First-principles data

When rhombohedral La4PtAgAu2 (space group #166) is calculated with r2SCAN, the g(EF) is 0.86 per eV per atom.
When trigonal ZrTi3As2P2 (space group #156) is calculated with r2SCAN, the g(EF) is 0.36 per eV per atom.
We ran r2SCAN on rhombohedral Sr3Pd8Zn (space group #160) and found that its g(EF) is 0.66 per eV per atom.
When orthorhombic Au2Zn2Al (space group #36) is calculated with r2SCAN, the g(EF) is 0.20 per eV per atom.